Calculated properties

Compound & System & Method & pre-kick mean Hf-O bond length to the surface [Å] & r(Hf–Br) of the bond to the substrate prior to the kick [Å] & r(Br–Hf) of the bond to the substrate prior to the kick [Å] & Intra-group Hf-Br bond length in the unkicked structure [Å] & Summed Bader atomic charges of the moiety before the momentum kick [e] & QTAIM charge of the kicked Hf atom prior to the kick [e] \\
\hline
hydroxylated monoclinic HfO2(001), with 7.6 bridging OH per nm², then modified (OH replaced by Br: 5.7 per nm²) & recoil ejection of HfBr from the surface, collective outward-normal kick to HfBr including bridging ligands, 4 Hf-O, 1 Hf-Br and 1 Br-Hf surface bonds, Hf 2.67 Å below the highest atom, 1.06 nm² cell, 0 K & DFT-r2SCAN & 2.06 & 2.85 & 2.96 & 2.61 & 1.88 & 2.49 \\